{"compound": "AuSn₅Te₄ (gold tin telluride)", "space_group": "I4/mmm", "method": "r2SCAN+rVV10", "imaginary part of the interband dielectric function at 0.5 eV": 41, "imaginary part of the interband dielectric function at 0.75 eV": 58, "imaginary part of the interband dielectric function at 1 eV": 55, "imaginary part of the interband dielectric function at 1.25 eV": 54, "imaginary part of the interband dielectric function at 1.5 eV": 51, "imaginary part of the interband dielectric function at 2 eV": 27}
{"compound": "Sr₂YPt₄Ge₃ (strontium yttrium platinum germanide)", "space_group": "P4̄m2", "method": "r2SCAN", "imaginary part of the interband dielectric function at 3 eV": 11, "imaginary part of the interband dielectric function at 5 eV": 6.8}
{"compound": "Nb12IrIn3", "space_group": "Pmmm", "method": "r2SCAN", "imaginary part of the interband dielectric function at 0.5 eV": 147, "imaginary part of the interband dielectric function at 0.75 eV": 68, "imaginary part of the interband dielectric function at 1 eV": 48, "imaginary part of the interband dielectric function at 1.25 eV": 44, "imaginary part of the interband dielectric function at 1.5 eV": 37, "imaginary part of the interband dielectric function at 2 eV": 31}
{"compound": "Ac-Mg-In compound AcMg₆In₂", "space_group": "P4/mmm", "method": "r2SCAN", "imaginary part of the interband dielectric function at 0.5 eV": 71, "imaginary part of the interband dielectric function at 0.75 eV": 47, "imaginary part of the interband dielectric function at 1 eV": 49, "imaginary part of the interband dielectric function at 1.25 eV": 55, "imaginary part of the interband dielectric function at 1.5 eV": 35, "imaginary part of the interband dielectric function at 2 eV": 23}
{"compound": "L21 Fe₂CrAl", "method": "r2SCAN", "imaginary part of the interband dielectric function at 3 eV": 18, "imaginary part of the interband dielectric function at 5 eV": 7.2}
{"compound": "ScMg3Pd2", "space_group": "Fd-3m", "method": "r2SCAN", "imaginary part of the interband dielectric function at 3 eV": 11, "imaginary part of the interband dielectric function at 5 eV": 5.5}
{"compound": "Ni₈SiB₂", "space_group": "C2/m", "method": "r2SCAN", "imaginary part of the interband dielectric function at 0.5 eV": 109, "imaginary part of the interband dielectric function at 0.75 eV": 64, "imaginary part of the interband dielectric function at 1 eV": 45, "imaginary part of the interband dielectric function at 1.25 eV": 32, "imaginary part of the interband dielectric function at 1.5 eV": 25, "imaginary part of the interband dielectric function at 2 eV": 16}
{"compound": "Ba-Sr-In compound BaSr₂In₉", "space_group": "R3̄m", "method": "r2SCAN", "imaginary part of the interband dielectric function at 3 eV": 9.9, "imaginary part of the interband dielectric function at 5 eV": 2.8}